First-principles data

triclinic C₁₆H₁₂BrMnN₂O₃S (space group P1̄) by r²SCAN+rVV10 => mean Bader charge (N) -1.29 e, mean Bader charge (H) 0.09 e, mean Bader charge (Mn) 1.21 e, mean Bader charge (C) 0.28 e, mean Bader charge (O) -1.21 e, mean Bader charge (S) 0.09 e
trigonal Li₂CeP₂ (lithium cerium phosphide) (space group P3̄m1) by r2SCAN => mean Bader charge (Li) 0.87 e, mean Bader charge (Ce) 1.71 e, mean Bader charge (P) -1.72 e
tetragonal MgNb₅O₈ (magnesium niobium oxide) (space group P4/m) by r2SCAN => mean Bader charge (Mg) 1.83 e, mean Bader charge (Nb) 1.74 e, mean Bader charge (O) -1.31 e
W2CoP3 (space group C2/m) by r2SCAN => mean Bader charge (W) 1.00 e, mean Bader charge (Co) 0.24 e, mean Bader charge (P) -0.75 e
orthorhombic Ca₃H₅Br (space group Cmcm) by r2SCAN => mean Bader charge (Ca) 1.49 e, mean Bader charge (H) -0.73 e, mean Bader charge (Br) -0.83 e
tetragonal intermetallic Ni₂PtCu₅ (space group I4/mmm) by r2SCAN => mean Bader charge (Ni) -0.04 e, mean Bader charge (Pt) -0.68 e, mean Bader charge (Cu) 0.15 e
monoclinic C₁₀H₁₇Br₂N₃ (space group P2₁) by r²SCAN+rVV10 => mean Bader charge (C) 0.24 e, mean Bader charge (H) 0.17 e, mean Bader charge (N) -1.25 e, mean Bader charge (Br) -0.75 e
CaZn3 (space group Pnma) by r2SCAN => mean Bader charge (Ca) 1.35 e, mean Bader charge (Zn) -0.45 e
Ca6GaSb2 (space group P-62m) by r²SCAN+rVV10 => mean Bader charge (Ca) 1.28 e, mean Bader charge (Ga) -3.05 e, mean Bader charge (Sb) -2.31 e
monoclinic Ba₃Al₂Si₄ (barium aluminum silicide) (space group C2/m) by r2SCAN => mean Bader charge (Ba) 1.14 e, mean Bader charge (Al) 1.21 e, mean Bader charge (Si) -1.46 e
rhombohedral intermetallic MgZr₃Co₈ (space group R3m) by r2SCAN => mean Bader charge (Mg) 1.56 e, mean Bader charge (Zr) 1.42 e, mean Bader charge (Co) -0.73 e
hexagonal Ac₃MoO₆Cl₃ (space group P6₃/m) by r2SCAN => mean Bader charge (Ac) 2.33 e, mean Bader charge (Mo) 2.80 e, mean Bader charge (O) -1.24 e, mean Bader charge (Cl) -0.78 e